When the reaction Ga(CH3)2* + H* → GaCH3* + CH4(g) (elimination from an adsorbed fragment; the group's CH3 leaves with the other site's H, and its Ga atom bonds to that site) at the two atoms of one dimer (Si-Ga(CH3)2 and Si-H) on silicon (001)-2x1 passivated with hydrogen except at the sites involved (lateral cell size 2.36 nm²) is calculated with r2SCAN+rVV10 (remark: not checked against measurements), the Ea is 1.89 eV and the Ea,rev (from adsorbed products) is 1.19 eV.
We ran r2SCAN+rVV10 on the etch step (*Ge)GeH2Cl + HF(g) → *GeH + GeH2ClF(g) (HF breaking the last Ge-Ge back bond) on (111)-oriented germanium in which every top surface atom carries one H atom (1.25 nm² slab model) (remark: this method missed its lab check on barriers) and found that its intrinsic activation barrier (referenced to the adsorbed reactants) is 1.90 eV, its energy of the transition state with respect to the infinitely separated reactants is 1.58 eV and its reverse barrier height measured from the adsorbed product state is 1.67 eV.
When the reaction Si-H + HBr → Si-Br + H2 of one molecule with one Si-H bond in H12Si108 model of a-Si:H with 10% H (bond with the minimum transition-state energy among those sampled) is calculated with PBE0-D3(BJ) on r2SCAN+rVV10 geometries (remark: barely checked against measurements; a learned potential made the glass; probably about 0.2 eV too low, to judge by coupled cluster on molecules; the molecule may have easier ways to react; a higher saddle may lie on the way), the transition-state energy above the molecule's lowest state beside the bond is 0.18 eV.
We ran r2SCAN+rVV10 on the reaction N2H4(g) → N2H3* + H* (dissociative adsorption; N2H3 goes to the Al adatom and H to the N rest atom) at an adatom and the nearest rest atom (bare Al and bare N) on 2×2 Al adatom structure of clean AlN(000-1) (lateral cell area of 1.00 nm²) (remark: this method missed its lab check on barriers) and found that its transition-state energy relative to the adsorbed state is 0.58 eV, its ETS − E(separated reactants) is -1.66 eV and its reverse activation barrier Ea(rev) is 1.49 eV.
We ran rev-vdW-DF2 on r2SCAN+rVV10 geometries on the reaction Ga-O + NH3 → Ga-NH2 + H-O of one molecule with one Ga-O bond in amorphous InGaZnO4 (at one 1.84 Å bond picked as typical, with the attacked Ga bonded to 4 O, and the leaving O to 2 Ga and 1 Zn at angles of 118° and 122° to the bond) (remark: barely checked against measurements; a learned potential made the glass; other bonds change too; probably about 0.2 eV too low, to judge by coupled cluster on molecules; the search is unsure in glasses with a metal; includes the molecule's move from another atom, where it may react more easily; the attacked bond doesn't fully break) and found that its transition-state energy above the molecule's lowest state beside the bond is 1.71 eV.
We ran RPBE//r2SCAN+rVV10 on the reaction O-Hf(OtBu)3* + H2O → O-Hf(OH)(OtBu)2* + tBuOH (co-reactant's ligand exchange; following O-H* + Hf(OtBu)4 → O-Hf(OtBu)3* + tBuOH; the grafted Hf is bonded to two O of the surface) on hydroxylated monoclinic-phase HfO2 (-111), OH site density 2.3 per nm² terminal plus 2.3 per nm² bridging (lateral cell area of 1.31 nm²) (remark: r2SCAN+rVV10 missed its lab check on barriers; a higher saddle may lie on the way; the barrier may be largely the molecule's release from another site; the saddle may be that of another motion) and found that its transition-state energy relative to the adsorbed state is 1.08 eV, its ETS − E(separated reactants) is 0.52 eV and its activation energy of the reverse reaction starting from the adsorbed products is 1.60 eV.
We ran r2SCAN+rVV10 on the etch step F(g) → F (on its neighbour Si), with none of the surface's bonds parted, though Ge-Si is stretched to 3.0 Å (the first reaction of F• near the Ge-Si back bond of (*Si)2(*SiF)GeF) on Si0.5Ge0.5(100)-(2×1), with one F on each dimer atom (near the site: one Si atom starts bonded to Si at 2.35, Ge at 2.39, Ge at 2.40, Ge at 2.40 Å, 1.22 nm² cell) (remark: this method missed its lab check on barriers; another bond may react more easily; no saddle was found; one random arrangement of the alloy; semilocal DFT tends to lower or remove radicals' barriers) and found that its ΔE‡ relative to the initial state is 0.00 eV.
We ran RPBE//r2SCAN+rVV10 on the ligand transfer F* + AlCl(CH3)2 → CH3* + AlFCl(CH3), which hands CH3 to a top Al atom (originally bonded to 3 O and 3 F; already with 1 CH3 in place of as many F) on fluorinated α-Al2O3(0001), with 15.3 F per nm² (1.37 nm² cell) (remark: r2SCAN+rVV10 missed its lab check on barriers; a lower path may exist; a surface atom is also pulled from its site; other bonds change too) and found that its ΔE‡ relative to the adsorbed state is 1.55 eV, its ETS − E_separated reactants is 1.79 eV and its Ea,rev (from the adsorbed products) is 1.37 eV.